With RPBE, we obtain for O diffusion along the Σ7 (0001) twist grain boundary in hcp Ru (remark: the same calculation in r2SCAN missed its lab check) an interstitial O migration energy along [3-1-20] of 1.19 eV and an interstitial O migration energy along [-15-40] of 1.19 eV.